Task: estimate the r2SCAN result for Hf2RhTi (P4/mmm, tetragonal).
Answer: theoretical energy gap including spin-orbit interaction 0.00 eV

Task: estimate the HSE06 result for HKPo (Pm, monoclinic).
Answer: theoretical energy gap including spin-orbit interaction 0.00 eV

Q: What does r2SCAN give for Au5Zn (Cmmm, orthorhombic)?
A: The theoretical energy gap including spin-orbit interaction is 0.00 eV.

Q: What does r2SCAN+rVV10 give for zinc tin arsenide (R3m, rhombohedral)?
A: The theoretical energy gap including spin-orbit interaction is 0.00 eV.
In the lab, ZnSnAs2 (chalcopyrite, I-42d) shows a band gap of 0.73 eV (300 K).

Q: What does r2SCAN+rVV10 give for AgAu2SiTe4 (I-42m, tetragonal)?
A: The theoretical energy gap including spin-orbit interaction is 0.00 eV.

Task: estimate the HSE06 result for SrBi4Fe5O15 (P1).
Answer: theoretical energy gap including spin-orbit interaction 1.05 eV

Task: estimate the r2SCAN+rVV10 result for AuBi8Pt2 (C2/m, monoclinic).
Answer: theoretical energy gap including spin-orbit interaction 0.00 eV

Q: What does HSE06 give for BaBi2In3 (C2/m, monoclinic)?
A: The theoretical energy gap including spin-orbit interaction is 0.00 eV.

Task: estimate the r2SCAN result for ErHg (Pm-3m, cubic) (remark: 4f levels left out).
Answer: theoretical energy gap including spin-orbit interaction 0.00 eV

Task: estimate the r2SCAN result for TaMoIr6 (P-6m2).
Answer: theoretical energy gap including spin-orbit interaction 0.00 eV

Q: What does r2SCAN give for SnTi6V (Amm2, orthorhombic)?
A: The theoretical energy gap including spin-orbit interaction is 0.00 eV.

Q: What does r2SCAN give for Cu2Ge2HfSc (P3m1, trigonal)?
A: The theoretical energy gap including spin-orbit interaction is 0.00 eV.

Q: What does r2SCAN give for Au2LaSn (Fm-3m, cubic)?
A: The theoretical energy gap including spin-orbit interaction is 0.00 eV.

Q: What does HSE06 give for Ni2TaTe2 (Pnma, orthorhombic)?
A: The theoretical energy gap including spin-orbit interaction is 0.00 eV.

Task: estimate the r2SCAN result for CuLa6Sn2 (P-62m, hexagonal).
Answer: theoretical energy gap including spin-orbit interaction 0.00 eV

Task: estimate the HSE06 result for Ag2CdSe4Sn (Pm, monoclinic).
Answer: theoretical energy gap including spin-orbit interaction 0.00 eV

Q: What does r2SCAN give for Au11Bi3 (Immm, orthorhombic)?
A: The theoretical energy gap including spin-orbit interaction is 0.00 eV.

Q: What does HSE06 give for Ba3Bi2Sn2 (C2/m, monoclinic)?
A: The theoretical energy gap including spin-orbit interaction is 0.00 eV.

Q: What does r2SCAN give for Ca8PdPt5 (I-4)?
A: The theoretical energy gap including spin-orbit interaction is 0.00 eV.

Task: estimate the r2SCAN result for GaIr2RhSc4 (R-3m, rhombohedral).
Answer: theoretical energy gap including spin-orbit interaction 0.00 eV

Task: estimate the r2SCAN+rVV10 result for Ac2GeTe (R-3m, rhombohedral).
Answer: theoretical energy gap including spin-orbit interaction 0.00 eV

Task: estimate the r2SCAN result for Ni2PtSi4 (R-3m, rhombohedral).
Answer: theoretical energy gap including spin-orbit interaction 0.00 eV

Q: What does HSE06 give for Bi2CaZr (R-3m, rhombohedral)?
A: The theoretical energy gap including spin-orbit interaction is 0.00 eV.

Q: What does r2SCAN give for Cu2HfPd (Pmmn, orthorhombic)?
A: The theoretical energy gap including spin-orbit interaction is 0.00 eV.

Task: estimate the r2SCAN result for AuBIr (Fddd, orthorhombic).
Answer: theoretical energy gap including spin-orbit interaction 0.00 eV

Task: estimate the HSE06 result for NiSnTe4 (P2/m).
Answer: theoretical energy gap including spin-orbit interaction 0.00 eV

Task: estimate the r2SCAN result for VIrPt2 (P4/mmm).
Answer: theoretical energy gap including spin-orbit interaction 0.00 eV

Q: What does HSE06 give for SbSc5Se5 (C2/m, monoclinic)?
A: The theoretical energy gap including spin-orbit interaction is 0.00 eV.

Q: What does r2SCAN give for FeSn3 (I4_1/acd, tetragonal)?
A: The theoretical energy gap including spin-orbit interaction is 0.00 eV.

Q: What does r2SCAN give for Ge3La3Pt8 (C2/m, monoclinic)?
A: The theoretical energy gap including spin-orbit interaction is 0.00 eV.

Task: estimate the r2SCAN result for Ga2IrTi3 (P4/mmm, tetragonal).
Answer: theoretical energy gap including spin-orbit interaction 0.00 eV

Task: estimate the r2SCAN result for HfP2S2Zr (Imm2, orthorhombic).
Answer: theoretical energy gap including spin-orbit interaction 0.00 eV